Calculated properties

## cubic In2O3, In vacancy next to Mo incorporated on the In sublattice, 6-fold O-coordinated In site (mean distance 2.19 Å) and 6-fold O-coordinated In site (mean distance 2.19 Å), total magnetic moment 0 μB for q = +2 and 1 μB for q = +1, metastable configuration for q = +1
HSE06 results
remark: one charge is never the lowest (negative U); from an extrapolated curve; such barriers missed their lab check, and real ones can be far lower
Marcus barrier height for electron trapping at the defect with charge +2: 0.06 eV

## the aqueous conversion of [La(C2H4NO2)2(H2O)5]⁺ (tricapped trigonal prismatic, singlet, ligand bound by 2 amine N and 2 carboxyl O) to [La(C2H4NO2)2(H2O)6]⁺ (capped square antiprismatic, singlet, ligand bound by 1 amine N and 2 carboxyl O), balanced by liquid water; ligand, in any protonation state: glycinate
ωB97M-V/SMD//B3LYP-D4 with 12 explicit outer waters and a learned potential's vibrations results
remark: not checked against measurements; unsure by about 10 kJ/mol
standard Gibbs free energy change at 25 °C: 6.0 kJ mol⁻¹

## O on N's site with added H near the interface of pseudomorphic Al0.25Ga0.75N on GaN(0001), 3.4 Å into the Al0.25Ga0.75N from interface 1, the Ga face, (0001), of GaN against Al0.25Ga0.75N
HSE06 results
remark: one site in one model; a metastable level; this method missed its lab check
thermodynamic charge-state transition energy (+1/0) from the valence band top of GaN: 1.52 eV

## splitting of SiH3SiHSiH3* into SiH3SiH* and SiH3* on the Mo5Si3(110) surface with silicon as the outermost layer
rev-vdW-DF2 results
remark: not checked against measurements
Δ_rE for separately adsorbed species: -0.99 eV

## CdTe, Na incorporated on the Cd sublattice next to Cl incorporated on the Te sublattice, defect charge 0, point group C3v
HSE06 at r²SCAN's lattice results
remark: the cell may be too small
bond length r(Cl–Na) at the defect centre (64-site cell, one-point Brillouin-zone sampling): 2.711 Å

## a shorted capacitor of wurtzite Al0.67Sc0.33N (0001) between Mo(110) electrodes, 8 cation planes thick, ordered alloy with zigzag chains of the rarer cation, bcc Mo strained to fit the film, abrupt single-domain model, with Ta in place of the metal of the electrode's first plane at its top interface, polarized away from the top interface
PBEsol on r²SCAN+rVV10 geometries results
remark: not checked against measurements
ΔSBH_n (top interface, relative to unmodified): -0.26 eV

## BN in F-43m, vacancy of B next to interstitial H, charge -2, C3v symmetry, local vibrational mode: the only one, mainly a stretch of N-H
r2SCAN results
remark: the neighbours' giving way would lower it by roughly 1%
1D anharmonic fundamental frequency along this mode: 2584 cm^-1
ν_anh(0→2): 4837 cm^-1
anharmonic fundamental wavenumber with deuterium substituted for hydrogen: 1953 cm^-1
anharmonicity-corrected H/D isotopic wavenumber ratio: 1.323
percentage change in wavenumber from harmonic to anharmonic: -10.0 %

## 1,3-cyclohexadiene adsorbed on Ir(111) precovered with 5.8 CO per nm², 1.03 nm² cell, chd: 1,3-cyclohexadiene
r²SCAN+rVV10//rev-vdW-DF2 results
remark: the same calculation in rev-vdW-DF2 missed its lab check on clean surfaces; the layer rearranges into a higher form than its reference, and a lower one may exist
adsorption energy E_ads (negative = bound): -2.33 eV
E_ads − E_ads(clean surface), positive if weaker: 0.64 eV

## 4H-SiC in P63mc, #186, Cl incorporated on the C sublattice next to a C antisite on the Si site, C on h and Si on k, m = 0 μB at charge +3, m = 1 μB at charge +2, q = +2 in a metastable configuration
HSE06 results
configuration coordinate displacement ΔQ for the +3/+2 transition: 0.67 amu^½ Å
maximum atomic displacement between charge states +3 and +2: 0.07 Å

## beta-Ga2O3 in C2/m, Sr on Ga's site, on the Ga site with 6 O neighbours at a mean 2.00 Å, net spin 1 μB at charge +2 and 2 μB at charge +1
HSE06 results
remark: the same atoms are lower as another defect; the spin is unsure; may be a broken-symmetry spin state; the carrier changes its orbital on the way; the host also self-traps holes; such barriers missed their lab check, and real ones can be far lower
classical barrier to hole trapping by the defect in charge state +1, from configuration-coordinate curves: 0.13 eV

## clean aluminum (111) surface, ordered monolayer of C6H6O (R-OH → RO* + ½ H2, R = phenyl), surface density 4.84 molecules per nm², 2 in each cell
BEEF-vdW on rev-vdW-DF2 geometries results
remark: not checked against measurements
surface work function prior to functionalisation: 4.28 eV

## indium zinc oxide (amorphous, 5 In per 1 Zn), O atom (bonded to 4 In; 2.36 Å from the defect) at an O vacancy with one H 2.3 Å away (charge -1; as H on metal; the missing O was bonded to 1 In and 2 Zn; the metals nearest to the vacant site are Zn at 1.5 Å, Zn at 1.6 Å, In at 1.8 Å, In at 3.0 Å and In at 3.7 Å)
r2SCAN results
remark: such values missed their lab check; a learned potential made the glass; it may ionize in a larger cell; metals trap two of the electrons, and in HSE06 such forms are almost never as stable as charge +1
C_Q(¹⁷O): -2.09 MHz
EFG tensor asymmetry: 0.89

## m-ZrO2, interstitial C, total magnetization (μB): 1 for q = +3, 0 for q = +2, metastable minimum for q = +3
DD-r²SCAN results
remark: one charge is never the lowest (negative U); the host also self-traps holes; such values missed their lab check
classical (Franck-Condon) emission energy for radiative hole capture at charge +2: 0.07 eV
vertical hole photoionization energy of the defect in charge state +3: 3.05 eV

## amorphous BN (sp²-bonded) containing one interstitial Mo atom, midgap Fermi level
r2SCAN results
remark: not checked against measurements; the glass is a bond-switching model
equilibrium charge state: 1 e

## Ta2C in P-3m1, interstitial O, under 1 bar each of H2O and H2, if no compound forms
r²SCAN+rVV10 on rescaled r²SCAN geometries results
remark: not checked against measurements; beyond the dilute limit, so only a formal value
common logarithm of the equilibrium O-to-host atom ratio in solid solution at 100 °C: -1.7

## reaction Si3H8* → SiH3SiHSiH3* + H* on Si-terminated PtSi(011) (axes b < a < c) precovered with 3.8 CH2CHCH2 per nm², surface cell area 1.58 nm²
optB88-vdW//rev-vdW-DF2 results
remark: not checked against measurements
Δ_rE for separately adsorbed species: -0.72 eV